First-principles data

Calculations on MgZn5Se6 (Pmm2) with GGA-PBEsol (remark: without LO-TO splitting) yield a maximum zone-center phonon frequency (no LO-TO splitting) of 302 cm^-1.